Within r2SCAN+rVV10, Pm-3m BaMoO3(100) on Fm-3m Al(100) is found to have a work of separation of 2.41 J/m², a shortest distance across of 1.98 Å and a contact potential of -1.12 eV. a film of tetragonal TiAlN2(001) [rock salt (100)] on cubic KZnF3(100) was studied in r2SCAN+rVV10 (remark: this method failed a lab check: work of separation), where its work of separation equals 1.92 J/m².